HSE06 predicts that alpha-Co₂P₂O₇ has an electronic permittivity of 3.01, a refractive index of 1.73, a birefringence of 0.045, a reflectance below the gap of 0.072 and an electronic polarisability of 11.6 Å³ per formula unit.

r2SCAN + spin-orbit coupling predicts that KSe3 (space group C2) (remark: The undoped crystal's own electrons and holes change the coefficient by 10 μV/K or more up to 10¹⁸ per cm³ at 600 K and up to 10¹⁹ at 900 K, and the second set's often at heavier doping and lower temperature too. Those values, of which some even have their sign reversed, hang on the gap, and on giving electrons and holes the same relaxation time. r2SCAN usually makes a gap too narrow. HSE06 gives these bands a gap of 1.12 eV) has a undoped Seebeck coefficient (best conducting, 300 K) of -323 μV/K, a undoped Seebeck coefficient (best conducting, 600 K) of -292 μV/K, a undoped Seebeck coefficient (best conducting, 900 K) of -246 μV/K, a undoped Seebeck coefficient (second, 300 K) of -290 μV/K, a undoped Seebeck coefficient (second, 600 K) of -54 μV/K and a undoped Seebeck coefficient (second, 900 K) of 188 μV/K.

r²SCAN gives HgZnS2 (space group Pmc21) a highest polar longitudinal frequency of 332 cm-1.

r2SCAN+rVV10 gives Ca₂Ga₂Se₂S₃ (space group P3̄m1, trigonal) (T = 600 K) a frequency below which heat is carried in 100 nm grains (50%) of 71 cm-1 and a frequency below which heat is carried in 100 nm grains (90%) of 135 cm-1.